Calculations on cubic Ag4 Ca1 Pd1 (space group #216) (+1% equibiaxial strain in (111), other strain components zero) with SCAN yield a DOS within ~0.2 eV of EF of 0.267 states/eV per atom.
Calculations on tetragonal In1 Mo3 (space group #123) (lattice fixed to that of Ta3In) with DFT-PBEsol yield a DOS within ~0.2 eV of EF of 0.720 states/eV per atom, a mean magnitude of the group velocity on the Fermi surface of 3.029 10⁵ m/s, a direction-averaged Drude plasma frequency of 3.602 eV, an ωp (basal plane) of 4.061 eV, a Drude plasma frequency for light polarized along c of 2.440 eV and a ρ × λ (directional average) of 16.48 10⁻¹⁶ Ω m².
With rev-vdW-DF2, we obtain for Mg2ScPd3 (space group P4/mmm) (+1.5% uniaxial strain along [110]) a DOS within ~0.2 eV of EF of 0.467 states/eV per atom, an E_strain of 1.710 meV per atom and a σ (uniaxial, tension positive) of 1.765 GPa.
With HISS, we obtain for hexagonal Au5 Ti1 (space group #189) (lattice fixed to that of ScAu5) (remark: doubtful: the average over energy may be far from the value at the Fermi level itself, and can even change the other way) a DOS within ~0.2 eV of EF of 0.521 states/eV per atom.
With DFT-r2SCAN, we obtain for tetragonal Hf1 W3 (space group #123) a DOS within ~0.2 eV of EF of 0.803 states/eV per atom, a mean magnitude of the group velocity on the Fermi surface of 5.827 10⁵ m/s, a direction-averaged Drude plasma frequency of 7.402 eV, an ωp (basal plane) of 7.476 eV, a Drude plasma frequency for light polarized along c of 7.252 eV and a ρ × λ (directional average) of 6.609 10⁻¹⁶ Ω m².
With DFT-PBEsol, we obtain for Mn2B (space group I4/mcm) (+2% biaxial strain in the (100) plane) a DOS within ~0.2 eV of EF of 0.880 states/eV per atom, an E_strain of 12.28 meV per atom and a half-trace of the in-plane stress tensor (compression negative) of 11.22 GPa.
With SOGGA, we obtain for PtNiGeSi (space group Pmm2) a DOS within ~0.2 eV of EF of 0.250 states/eV per atom, a mean magnitude of the group velocity on the Fermi surface of 6.217 10⁵ m/s, a GH of 60.47 GPa, an isotropic Young's modulus in the Voigt–Reuss–Hill (VRH) scheme of 163.4 GPa, a Hill-averaged Poisson ratio of 0.351 and a polycrystalline longitudinal elastic wave velocity vl of 4.909 km s⁻¹.
Calculations on hexagonal Ba1 Ga1 Zn1 (space group #194) (lattice fixed to that of SrZnGa) with DFT-HSE06 (remark: doubtful: it relaxed to a cell whose proportions differ from the given one's by over 8%) yield a DOS within ~0.2 eV of EF of 0.686 states/eV per atom.
With revTPSS, we obtain for tetragonal Nb1 Rh2 Zn1 (space group #139) a DOS within ~0.2 eV of EF of 0.385 states/eV per atom and a mean magnitude of the group velocity on the Fermi surface of 5.696 10⁵ m/s.
Calculations on hexagonal Hf1 Ti2 (space group #187) with DFT-PBEsol yield a DOS within ~0.2 eV of EF of 1.100 states/eV per atom, a mean magnitude of the group velocity on the Fermi surface of 2.468 10⁵ m/s, a direction-averaged Drude plasma frequency of 3.641 eV, an ωp (basal plane) of 3.635 eV, a Drude plasma frequency for light polarized along c of 3.654 eV and a ρ × λ (directional average) of 11.80 10⁻¹⁶ Ω m².
Calculations on orthorhombic Nb3 Pd1 (space group #65) with DFT-HSE06 (remark: doubtful) yield a DOS within ~0.2 eV of EF of 0.661 states/eV per atom.
With optB88-vdW, we obtain for tetragonal Ta2 V1 W1 (space group #123) a DOS within ~0.2 eV of EF of 1.263 states/eV per atom and a mean magnitude of the group velocity on the Fermi surface of 4.715 10⁵ m/s.
With DFT-PBEsol, we obtain for orthorhombic Hf1 N4 Nb1 Ta2 (space group #25) a DOS within ~0.2 eV of EF of 0.403 states/eV per atom, a GH of 214.4 GPa, an isotropic Young's modulus in the Voigt–Reuss–Hill (VRH) scheme of 526.8 GPa, a Hill-averaged Poisson ratio of 0.229, a polycrystalline longitudinal elastic wave velocity vl of 6.806 km s⁻¹ and a polycrystalline shear wave velocity of 4.037 km s⁻¹.
With DFT-HSE06, we obtain for monoclinic Ga1 Nb5 (space group #10) (+1.5% strain applied along the [100] axis) a DOS within ~0.2 eV of EF of 0.716 states/eV per atom.
Calculations on tetragonal In1 Pd6 Ti1 (space group #123) with DFT-HSE06 yield a DOS within ~0.2 eV of EF of 0.182 states/eV per atom.
Calculations on trigonal C1 Ge3 Si2 (space group #156) (+2.4% biaxial strain parallel to (11-20)) with SG4 yield a DOS within ~0.2 eV of EF of 0.115 states/eV per atom, an E_strain of 12.71 meV per atom and a half-trace of the in-plane stress tensor (compression negative) of 4.618 GPa.
With AM05, we obtain for tetragonal B2 Co1 Ni1 Sc1 (space group #119) (lattice fixed to that of YCoNiB2) a DOS within ~0.2 eV of EF of 0.467 states/eV per atom.
With vdW-DF-cx, we obtain for tetragonal Al1 Ga1 Ti1 (space group #129) a DOS within ~0.2 eV of EF of 0.532 states/eV per atom.
Calculations on trigonal Mo1 Nb2 P4 Ta1 (space group #156) with HISS yield a DOS within ~0.2 eV of EF of 0.253 states/eV per atom.
Calculations on hexagonal Cu1 In1 (space group #194) with SOGGA yield a DOS within ~0.2 eV of EF of 0.437 states/eV per atom and a mean magnitude of the group velocity on the Fermi surface of 10.37 10⁵ m/s.
Calculations on VCo3Al2 (space group P4/mmm) with DFT-PBEsol yield a DOS within ~0.2 eV of EF of 0.732 states/eV per atom, a spin polarization near EF of 65.53 %, a GH of 90.13 GPa, an isotropic Young's modulus in the Voigt–Reuss–Hill (VRH) scheme of 234.7 GPa, an elastic tensor component C11 of 253.6 GPa and an elastic tensor component C12 of 159.5 GPa.
Calculations on MgLa2Y (space group P4mm) with DFT-PBEsol yield a DOS within ~0.2 eV of EF of 1.253 states/eV per atom, a mean magnitude of the group velocity on the Fermi surface of 2.853 10⁵ m/s, a GH of 21.27 GPa, an isotropic Young's modulus in the Voigt–Reuss–Hill (VRH) scheme of 52.63 GPa, an elastic tensor component C11 of 60.84 GPa and an elastic tensor component C12 of 10.67 GPa.
With optB88-vdW, we obtain for hexagonal B2 Ir3 Lu1 (space group #191) a DOS within ~0.2 eV of EF of 0.326 states/eV per atom.
Calculations on hexagonal Re1 Ru2 (space group #194) with r²SCAN-L yield a DOS within ~0.2 eV of EF of 0.764 states/eV per atom.
With DFT-PBEsol, we obtain for orthorhombic As2 Ba1 Cu1 Sr1 (space group #36) (+1.5% [001]/[010] shear strain) a DOS within ~0.2 eV of EF of 0.613 states/eV per atom, an E_strain of 0.360 meV per atom and a shear stress of 0.292 GPa.
With N12-SX, we obtain for hexagonal As1 Mg1 Ru1 (space group #189) a DOS within ~0.2 eV of EF of 0.243 states/eV per atom.
Calculations on tetragonal Fe2 Nb1 Zr1 (space group #123) with rMS-RPBEl yield a DOS within ~0.2 eV of EF of 0.647 states/eV per atom, a mean magnitude of the group velocity on the Fermi surface of 4.182 10⁵ m/s, a spin polarization near EF of 51.06 % and a largest single-site spin moment (m_max) of 1.236 μ_B.
Calculations on orthorhombic Ag2 Sn1 (space group #63) with optB88-vdW yield a DOS within ~0.2 eV of EF of 0.261 states/eV per atom.
With WC, we obtain for cubic Ag1 Ni1 Te1 (space group #216) (lattice fixed to that of NiCuTe) a DOS within ~0.2 eV of EF of 0.473 states/eV per atom, a mean magnitude of the group velocity on the Fermi surface of 6.576 10⁵ m/s and a largest single-site spin moment (m_max) of 0.000 μ_B.
Calculations on orthorhombic Al1 Cu2 (space group #36) with LAK yield a DOS within ~0.2 eV of EF of 0.285 states/eV per atom.
With DFT-PBEsol, we obtain for tetragonal Ba1 Ga3 In1 (space group #107) a DOS within ~0.2 eV of EF of 0.323 states/eV per atom.
Calculations on SrYSi4 (space group I-4m2) (on the lattice of SrYAl4) with r²SCAN+SOC yield a DOS within ~0.2 eV of EF of 0.428 states/eV per atom.